Computed values

According to r2SCAN, a (101)-oriented monoclinic Be11RhSe12 surface in C2 (remark: perhaps lowered by a distortion) has a surface energy of 0.33 J m-2.